DFT results

With r²SCAN+SOC, we obtain for silver substituting for silicon in C54 titanium disilicide (Fddd) (1 out of 24) (remark: doubtful: it includes the strain energy of another functional's geometry) a substitutional energy of 2.3 eV.
Calculations on Sn substituting for Si (site 2 of 3) in Ge2Si3 (I-4m2) (1 in 18) with HSE06 hybrid DFT (remark: doubtful: it includes the strain energy of another functional's geometry) yield a substitutional energy of 0.5 eV.
With DFT (PBEsol), we obtain for iridium substituting for rhodium in V$_7$Rh (Im$\bar{3}$m) (1 out of 4) a substitutional energy of -0.7 eV.
Calculations on V substituting for Mo in MoCuAl4 (P4/mmm) (1 in 4) with DFT (PBEsol) yield a substitutional energy of 0.1 eV.
With r2SCAN meta-GGA, we obtain for germanium substituting for tin in SrMg$_2$SnSi (I4mm) (1 out of 5) a substitutional energy of -0.1 eV.
With DFT (PBEsol), we obtain for phosphorus substituting for oxygen (next to 2 Al) in tristrontium aluminate (I4/mmm) (1 out of 24) a substitutional energy of 7.6 eV.
Calculations on rhodium substituting for nickel (next to 7 Al, 1 Cu and 6 Ni) in Ni$_6$CuAl$_5$ (C2/m) (1 out of 12) with r2SCAN meta-GGA yield a substitutional energy of -0.7 eV.
Calculations on titanium substituting for zirconium in Sc$_2$ZrAl$_6$ (P6/mmm) (1 out of 6) with HSE06 hybrid DFT yield a substitutional energy of 0.7 eV.
With r2SCAN meta-GGA, we obtain for P substituting for Te in AgAlTe2 (I-42d) (1 in 16) a substitutional energy of 1.1 eV.
Calculations on Y substituting for Bi (6-fold site) in pilsenite (Bi4Te3) (R-3m) (1 in 16) with r²SCAN+D3(BJ)-ATM yield a substitutional energy of -3.3 eV.
Calculations on hafnium substituting for scandium (site 2 of 3) in Sc$_5$Ir$_3$ (P$\bar{1}$) (1 out of 20) with MS-B86bl (remark: doubtful: it includes the strain energy of another functional's geometry) yield a substitutional energy of 0.1 eV.
With r2SCAN meta-GGA, we obtain for arsenic substituting for tellurium (site 1 of 3) in Cd$_2$Hg$_2$STe$_3$ (Pmm2) (1 out of 12) a substitutional energy of 1.2 eV.